- orthorhombic titanium disilicide (TiSi2) [Fddd], P_i diffusion, in its equilibrium configuration P kicks out a host Si and occupies its site, along the fastest diffusion direction [100], axes chosen with a shortest and c longest: RPBE + harmonic transition-state theory on rescaled r2SCAN geometries and vibrations (remark: not checked against measurements; a lower, broken-up form of the interstitial isn't counted; one saddle of the network is mostly a move of host atoms, with an assumed prefactor; an unconverged hop may be higher; the path seems to pass a lower site, so the real barrier is higher; most of the impurity would be trapped at vacancies, so a measured diffusivity would be lower) log10 diffusivity (m²/s, T = 100 °C) -9.7, log10 diffusivity (m²/s, T = 400 °C) -9.1, log10 diffusivity (m²/s, T = 800 °C) -8.8, diffusion Ea (local Arrhenius slope, 400 °C) 0.09 eV, log10 D0 (D0 in m²/s, T = 400 °C) -8.4
- cubic rhodium aluminide (RhAl) [Pm-3m], Cl_i diffusion: RPBE + harmonic transition-state theory on rescaled r2SCAN geometries and vibrations (remark: not checked against measurements; the small cell strains the interstitial, raising its energy; the small cell strains the saddle, raising its energy; most of the impurity would be trapped at vacancies, so a measured diffusivity would be lower) log10 diffusivity (m²/s, T = 100 °C) -11.8, log10 diffusivity (m²/s, T = 400 °C) -9.6, log10 diffusivity (m²/s, T = 800 °C) -8.6, diffusion Ea (local Arrhenius slope, 400 °C) 0.36 eV, log10 D0 (D0 in m²/s, T = 400 °C) -6.9
- cubic elemental rhodium (Rh) [Fm-3m], C_i diffusion: RPBE + harmonic transition-state theory on rescaled r2SCAN geometries and vibrations (remark: the same calculation in r2SCAN missed its lab check on diffusivities) log10 diffusivity (m²/s, T = 100 °C) -27.5, log10 diffusivity (m²/s, T = 400 °C) -18.0, log10 diffusivity (m²/s, T = 800 °C) -13.6, diffusion Ea (local Arrhenius slope, 400 °C) 1.58 eV, log10 D0 (D0 in m²/s, T = 400 °C) -6.2
- TiAl3 [I4/mmm], N migration by the interstitial mechanism, in the fastest direction, within the (001) plane: r2SCAN+rVV10 + harmonic transition-state theory on rescaled r2SCAN geometries and vibrations (remark: not checked against measurements) log10 diffusivity (m²/s, T = 100 °C) -26.2, log10 diffusivity (m²/s, T = 400 °C) -17.3, log10 diffusivity (m²/s, T = 800 °C) -13.1, diffusion Ea (local Arrhenius slope, 400 °C) 1.48 eV, log10 D0 (D0 in m²/s, T = 400 °C) -6.2
- cubic gold dialuminide (AuAl2) [Fm-3m], C_i diffusion: RPBE + harmonic transition-state theory on rescaled r2SCAN geometries and vibrations (remark: not checked against measurements) log10 diffusivity (m²/s, T = 100 °C) -16.0, log10 diffusivity (m²/s, T = 400 °C) -11.3, log10 diffusivity (m²/s, T = 800 °C) -9.2, diffusion Ea (local Arrhenius slope, 400 °C) 0.77 eV, log10 D0 (D0 in m²/s, T = 400 °C) -5.6
- cubic titanium(III) nitride (TiN) [Fm-3m], F_i diffusion: r2SCAN + harmonic transition-state theory (remark: not checked against measurements; most of the impurity would be trapped at vacancies, so a measured diffusivity would be lower) log10 diffusivity (m²/s, T = 100 °C) -21.3, log10 diffusivity (m²/s, T = 400 °C) -14.5, log10 diffusivity (m²/s, T = 800 °C) -11.3, diffusion Ea (local Arrhenius slope, 400 °C) 1.14 eV, log10 D0 (D0 in m²/s, T = 400 °C) -5.9
- Ru [P63/mmc], O migration by the interstitial mechanism, in the slowest direction, within the (001) plane: r2SCAN + harmonic transition-state theory (remark: this method missed its lab check on diffusivities; reaching this path from the most stable site may cost more) log10 diffusivity (m²/s, T = 100 °C) -25.7, log10 diffusivity (m²/s, T = 400 °C) -17.0, log10 diffusivity (m²/s, T = 800 °C) -13.0, diffusion Ea (local Arrhenius slope, 400 °C) 1.44 eV, log10 D0 (D0 in m²/s, T = 400 °C) -6.2
- cubic molybdenum (Mo) [Im-3m], Cl_i diffusion: r2SCAN+rVV10 + harmonic transition-state theory on rescaled r2SCAN geometries and vibrations (remark: not checked against measurements; most of the impurity would be trapped at vacancies, so a measured diffusivity would be lower) log10 diffusivity (m²/s, T = 100 °C) -9.0, log10 diffusivity (m²/s, T = 400 °C) -8.2, log10 diffusivity (m²/s, T = 800 °C) -7.8, diffusion Ea (local Arrhenius slope, 400 °C) 0.13 eV, log10 D0 (D0 in m²/s, T = 400 °C) -7.2
- cubic metallic silver (Ag) [Fm-3m], F_i diffusion: r2SCAN+rVV10 + harmonic transition-state theory on rescaled r2SCAN geometries and vibrations (remark: not checked against measurements; most of the impurity would be trapped at vacancies, so a measured diffusivity would be lower) log10 diffusivity (m²/s, T = 100 °C) -11.1, log10 diffusivity (m²/s, T = 400 °C) -9.0, log10 diffusivity (m²/s, T = 800 °C) -8.0, diffusion Ea (local Arrhenius slope, 400 °C) 0.34 eV, log10 D0 (D0 in m²/s, T = 400 °C) -6.4
- cubic ScAl [Pm-3m], O_i diffusion: RPBE + harmonic transition-state theory on rescaled r2SCAN geometries and vibrations (remark: not checked against measurements) log10 diffusivity (m²/s, T = 100 °C) -31.5, log10 diffusivity (m²/s, T = 400 °C) -20.2, log10 diffusivity (m²/s, T = 800 °C) -15.1, diffusion Ea (local Arrhenius slope, 400 °C) 1.86 eV, log10 D0 (D0 in m²/s, T = 400 °C) -6.3
- orthorhombic nickel monosilicide (NiSi) [Pnma], F_i diffusion, F kicks out Si and occupies its site during migration, slowest axis ∥ [100]: RPBE + harmonic transition-state theory on rescaled r2SCAN geometries and vibrations (remark: not checked against measurements; most of the impurity would be trapped at vacancies, so a measured diffusivity would be lower) log10 diffusivity (m²/s, T = 100 °C) -16.0, log10 diffusivity (m²/s, T = 400 °C) -11.9, log10 diffusivity (m²/s, T = 800 °C) -10.0, diffusion Ea (local Arrhenius slope, 400 °C) 0.69 eV, log10 D0 (D0 in m²/s, T = 400 °C) -6.7
- cubic iridium (Ir) [Fm-3m], Cl_i diffusion: RPBE + harmonic transition-state theory on rescaled r2SCAN geometries and vibrations (remark: not checked against measurements; the small cell strains the interstitial, raising its energy; the small cell strains the saddle, raising its energy; most of the impurity would be trapped at vacancies, so a measured diffusivity would be lower) log10 diffusivity (m²/s, T = 100 °C) -31.8, log10 diffusivity (m²/s, T = 400 °C) -20.5, log10 diffusivity (m²/s, T = 800 °C) -15.2, diffusion Ea (local Arrhenius slope, 400 °C) 1.89 eV, log10 D0 (D0 in m²/s, T = 400 °C) -6.3
- tetragonal titanium monoaluminide (TiAl) [P4/mmm], B_i diffusion, along [001], the fastest diffusion direction: PBEsol + harmonic transition-state theory on rescaled r2SCAN geometries and vibrations (remark: not checked against measurements; run without spin, though r2SCAN would give the crystal moments) log10 diffusivity (m²/s, T = 100 °C) -34.2, log10 diffusivity (m²/s, T = 400 °C) -21.2, log10 diffusivity (m²/s, T = 800 °C) -15.2, diffusion Ea (local Arrhenius slope, 400 °C) 2.15 eV, log10 D0 (D0 in m²/s, T = 400 °C) -5.1
- orthorhombic rhodium monosilicide (RhSi) [Pnma], O_i diffusion, along [010], the fastest diffusion direction: r2SCAN + harmonic transition-state theory (remark: not checked against measurements; rough, as the barrier is comparable to kT) log10 diffusivity (m²/s, T = 100 °C) -8.0, log10 diffusivity (m²/s, T = 400 °C) -7.3, log10 diffusivity (m²/s, T = 800 °C) -7.0, diffusion Ea (local Arrhenius slope, 400 °C) 0.11 eV, log10 D0 (D0 in m²/s, T = 400 °C) -6.5
- Pd [Fm-3m], Cl migration by the interstitial mechanism: PBEsol + harmonic transition-state theory on rescaled r2SCAN geometries and vibrations (remark: not checked against measurements; run without spin, though r2SCAN would give the crystal moments; most of the impurity would be trapped at vacancies, so a measured diffusivity would be lower) log10 diffusivity (m²/s, T = 100 °C) -13.8, log10 diffusivity (m²/s, T = 400 °C) -10.5, log10 diffusivity (m²/s, T = 800 °C) -8.9, diffusion Ea (local Arrhenius slope, 400 °C) 0.56 eV, log10 D0 (D0 in m²/s, T = 400 °C) -6.3
- cubic nickel (Ni) [Fm-3m], Cl_i diffusion, ferromagnetic phase: r2SCAN + harmonic transition-state theory on rescaled RPBE geometries and vibrations (remark: not checked against measurements; this functional tends to overestimate metals' moments; most of the impurity would be trapped at vacancies, so a measured diffusivity would be lower) log10 diffusivity (m²/s, T = 100 °C) -10.8, log10 diffusivity (m²/s, T = 400 °C) -8.8, log10 diffusivity (m²/s, T = 800 °C) -7.9, diffusion Ea (local Arrhenius slope, 400 °C) 0.33 eV, log10 D0 (D0 in m²/s, T = 400 °C) -6.3